Formula & Symmetry & Case & Theory & Result \\
\hline
CsKZn2As2 & No. 164 & - & DFT (PBEsol) & volume per atom 27.8 A^3/atom \\
Heusler TiPd2Sn & - & (110) surface, 4.5 Å thick film & HSE06 hybrid DFT & calculated band gap Eg 0.00 eV \\
BaSrHgSn & No. 216 & point defect Bi_Sn, 1 of 8 replaced & r²SCAN+D3(BJ)-ATM & energy of substitution -0.46 eV \\
Mn3Ge & No. 194 & point defect Ga_Ge, 16.7% Ga doping & DFT (PBEsol) & a-axis lattice constant 5.083 Å; cell parameter along the c axis 4.102 Å; mean dopant–neighbour distance over the 12 closest atoms 2.549 Å; change in cell volume per atom -0.242 % \\